Q: What does hybrid DFT (HSE06) give for the Ga_Al–O_i pair in α-Al2O3 (most stable configuration of each charge state) (remark: the supercell may bias an open shell's anisotropy; not checked against measurements)?
A: The shift of the defect formation energy on -1.5% hydrostatic volume change, q = +1, Fermi level pinned at the valence band maximum is 307 meV, the shift of the defect formation energy on +1.5% hydrostatic volume change, q = +1, Fermi level pinned at the valence band maximum is -299 meV, the change in defect formation energy at -2% biaxial strain in the (001) plane for charge state +1, with the Fermi level at the VBM is 753 meV, the change in defect formation energy at +2% biaxial strain in the (001) plane for charge state +1, with the Fermi level at the VBM is -505 meV, the change in defect formation energy at -1% strain under uniaxial stress along [100] for charge state +1, most favorable orientation, Fermi level at the VBM is 101 meV and the change in defect formation energy at +1% strain under uniaxial stress along [100] for charge state +1, most favorable orientation, Fermi level at the VBM is -137 meV.

Task: estimate the r2SCAN+rVV10 on rev-vdW-DF2 geometries result for an ordered monolayer of the carboxylic acid C7H6O2 (R-COOH → RCOO* + ½ H2, R = phenyl) on clean Rh(111) single-crystal surface (remark: this kind of calculation missed its lab check).
Answer: most stable coverage by energy per molecule (among 3.22, 4.02 and 4.6) 4.02 molecules/nm²

Q: What does DFT-PBEsol give for randomly distributed substitutional Mg on Al sites in NiAl (space group No. 221) (Al-site fraction 50%, overall site fraction 25.0/100)?
A: The density is 5.55 g cm⁻³ and the volume dilatation referred to a perfect lattice of as many sites (uncertain by no less than 0.5 percentage points) is 8.1 %.

Task: estimate the DFT (r2SCAN) result for Ru in place of Si at the coincidence-lattice heterointerface of C54 TiSi2(001) and Ti-terminated TiN(111) (substituting on the most open Si site, one solute atom per 1.38 nm², matched at 7:19 surface cells, rotated by 4.2°, TiN strained by -3.1% and -3.6%, with a the shortest axis and c the longest) (remark: not checked against measurements; an idealized interface, with no sites tried inside the TiN; may depend strongly on the coverage; the host has moments that may be an artifact; the interface was relaxed in a higher electronic state; the solute relaxes over 1 Å off that site).
Answer: solute segregation energy, referenced to a substitutional site in bulk TiSi2 (negative values favour segregation) -1.60 eV